r²SCAN predicts that Ti₃Ru₃Ir₂PtSn₃ (Imm2, #44) has a mean nearest-neighbour (NN) distance of platinum for a coordination number of 12 of 2.838 Å.
AM05 predicts that LuCuIn (P-62m) (remark: doubtful) has a near-Fermi-level density of states (DOS, window half-width ≈ 0.2 eV) of 0.406 states/eV per atom.
r²SCAN gives the (112̄0) HgZn₂S₂Se surface (R3m, #160) (7.9 Å film) a calculated band gap Eg of 1.82 eV.
GGA-PBEsol predicts that Au₃₂Al₁₅Ge (I4/mmm, #139) has a near-Fermi-level density of states (DOS, window half-width ≈ 0.4 eV) of 0.248 states/eV per atom.